Computed values

We ran one-shot HSE06 on r²SCAN+rVV10 orbitals and geometries on a free-standing (001) film of 6 cation layers cut from anatase (I41/amd) TiO2 (2×2 cell, with 8 H2O taken up on each face per 57 Å² cell) (remark: not checked against measurements; some molecules are loosely bound and turn easily; sensitive to the arrangement of H; the k-mesh can miss a band edge) and found that its ionisation potential averaged over the two faces is 6.99 eV.
When a substitutional Re impurity at the Hf site (ReHf) in baddeleyite-type HfO2 (M_tot = 1 μ_B at q = +2, M_tot = 2 μ_B at q = +1) is calculated with DD-r²SCAN, the mass-weighted lattice relaxation ΔQ between the +2 and +1 charge states is 2.10 amu^½ Å and the largest single-atom relaxation between charge states +2 and +1 is 0.10 angstrom.
When gaseous CuCl(C2H4) (name: chloro(ethylene)copper) is calculated with binary-encounter-Bethe (BEB) theory on Hartree-Fock orbitals with an ωB97M-V threshold (remark: not checked against measurements; Hartree-Fock's electronic state may differ from DFT's), the total cross section for ionization by electron impact at 70 eV is 10.8 Å², the total cross section for ionization by electron impact at 100 eV is 10.8 Å², the total cross section for ionization by electron impact at 200 eV is 9.18 Å², the total cross section for ionization by electron impact at 500 eV is 5.86 Å² and the total cross section for ionization by electron impact at 1000 eV is 3.71 Å².
When the (1 1 2) facet of TiN in No. 225 (miscut from nitrogen-terminated (111), not reconstructed, energetically preferred edge in PBEsol at the middle of the chemical potential range, most undercoordinated atom N with 3 neighbors, 0.33 N atoms per period short of the bulk-plus-terrace count) is calculated with LDA on rescaled PBEsol geometries (remark: not checked against measurements), the E_surf (chemical potentials midway between the pure elements' limits) is 3.33 J/m2.
We ran r²SCAN ΔSCF on r²SCAN+rVV10 geometries on a C atom (in C6H18HfN3; bonded to 3 H and N; one of 6 alike) of the adsorbed product of the step N-H* + Hf(NMe2)4 → N-Hf(NMe2)3* + HNMe2 on amorphous Si3N4 with 4.3 NH2 and 4.3 NH per nm² (coverage 0.86 per nm²) (remark: its lab check passed, but had no case like this; one small patch, and a learned potential made the glass; the surface is metastable, as it has a lower form; the product may have lower forms) and found that its C 1s XPS peak position on a binding-energy scale zeroed at the adsorbate-free surface's vacuum level and calibrated with one measured line is 289.91 eV.
When the gas-phase reaction GeH3(NMe2) → GeH2 + HNMe2 is calculated with r²SCAN-D4//PBE0-D3(BJ) (remark: not checked against measurements), the enthalpy of activation, ΔH‡, at T = 298 K for one step is 196.4 kJ mol⁻¹.
We ran r²SCAN ΔSCF on the Se–Zn complex (SeSi–ZnSi) in Si-I (charge 0, atom: Se with 3 Si at 2.45 Å and 1 Zn at 2.63 Å, part of the defect) (remark: such values missed their lab check, which had only other elements; one k-point can split like atoms by about 0.3 eV) and found that its initial-state component of the Se 3d XPS chemical shift, referenced to selenium substituting for silicon in the 0 charge state is 0.20 eV.
When an O atom (neighbours Zn at 2.02 Å (which has 3 O), Zn at 2.03 Å (4 O), In at 2.16 Å (6 O), In at 2.17 Å (6 O); 2.52 Å from the defect) at an O vacancy (charge 0; the missing O was bonded to 1 Ga and 2 Zn; nearest metals Ga at 1.5 Å, Zn at 1.5 Å, Zn at 2.2 Å, Ga at 3.2 Å and Ga at 3.6 Å) in amorphous InGaZnO4 is calculated with HSE06 ΔSCF on r²SCAN geometries (remark: not checked against measurements; a learned potential made the glass), the O 1s BE shift vs. mean O BE of the defect-free film is -0.50 eV.
We ran r²SCAN ΔSCF on r²SCAN+rVV10 geometries on a surface O atom (bonded to H and Zn, and to C of the adsorbate; donating an H bond to O; 0.6 Å above the adsorbate-free surface's top heavy atom) beside intact adsorbed acetic acid on hydroxylated w-ZnO(0001) with a bridging OH coverage of 5.6 nm⁻² (adsorbed at a surface density of 0.92 × 10¹⁴ per cm²) (remark: the slab has an unscreened polarization field; at best metastable, as a reacted form is lower; a bond of the surface opens) and found that its screening component of the substrate-referenced oxygen 1s binding-energy shift is 1.16 eV.
When CH3NCH2CH2N adsorbed on the Al/Ni-terminated NiAl(110) surface is calculated with rev-vdW-DF2, the nearest surface Al distance from adsorbate N is 1.90 angstrom, the nearest surface Ni distance from adsorbate N is 1.99 angstrom, the d(C–N) in the adsorbate is 1.47 angstrom and the intramolecular C–C bond length of the adsorbed species is 1.53 angstrom.
When AlCl3I* → AlCl3* + I* on the Al-terminated Al3Ta(110) surface is calculated with r²SCAN+rVV10//rev-vdW-DF2 (remark: the same calculation in rev-vdW-DF2 missed its lab check), the activation energy from the adsorbed reactant is 0.57 eV.
We ran r²SCAN+rVV10//rev-vdW-DF2 on the reaction HF* → F* + H* on Ru(0001) precovered with 3.9 CO per nm² (1.02 nm² cell) (remark: the same calculation in rev-vdW-DF2 missed its lab check on clean surfaces' barriers; it binds differently on the clean surface) and found that its ΔΔE_TS (covered − clean, each vs. gas phase) is -0.04 eV.
When the transition state of the gas-phase reaction CoCp(CO)2 + Si(CH3)(OSiH3)3 → Co(CH3)(CO)2 + Si(OSiH3)3(cyclo[CHCHCHCHCH]) (singlet path, step 1 of 2; second reactant: a molecular model of a methyl; surface modeled: a low-k organosilicate) is calculated with ωB97X-D3(BJ), the cobalt–carbon distance for the bond that the reaction cleaves is 2.04 angstrom, the Mayer bond index of the Co-C bond that the reaction cleaves is 0.96, the silicon–carbon distance for the bond that the reaction cleaves is 2.04 angstrom, the Mayer bond index of the Si-C bond that the reaction cleaves is 0.71, the distance between the Co and C atoms that become bonded in the reaction is 2.07 angstrom and the Mayer bond order for the cobalt–carbon bond established in the course of the reaction is 0.53.
We ran PBE0-D3(BJ)/SMD//B3LYP-D4 on the aqueous cleavage of the Si-O bond of Si(OH)-O at a corner of the cage Si4O6, whose other corners bear H (a cluster model of SiO2) by HF (microsolvated by 3 extra waters, 1 mol/L etchant, associative route) (remark: this method missed its lab check; in ωB97M-V/SMD it lies below a neighboring minimum, so is no barrier from that side) and found that its relative Gibbs energy of TS2 (Si-O cleavage and H transfer, 25 °C, separated reactants = 0) is 22.5 kJ mol⁻¹.
When an isolated pair of neutral Na and Tl atoms (lowest electronic state found, the interaction energy over the bare nuclei's repulsion) is calculated with scalar-relativistic r²SCAN (remark: not checked against measurements; lacks spin-orbit coupling, which matters here), the screening function at an interatomic distance of 1.5 Å is 0.00177, the screening function at an interatomic distance of 1.6 Å is 0.00131, the screening function at an interatomic distance of 1.8 Å is 0.000715, the screening function at an interatomic distance of 2 Å is 0.000369, the screening function at an interatomic distance of 2.2 Å is 0.000153 and the screening function at an interatomic distance of 2.4 Å is 2e-05.
We ran PBE0-D3(BJ)//ωB97X-D3(BJ) on dissociative electron ionisation of isolated Fe(PF3) (products: Fe⁺, PF3, 2 e⁻) (remark: not checked against measurements; a ground state's spin is unsure) and found that its 0 K thermochemical limit for the reaction is 7.94 eV.